Calculated properties

Q: What does HSEsol give for CuIrLa [Imma, no. 74]?
A: The volume is 18 Å³/atom.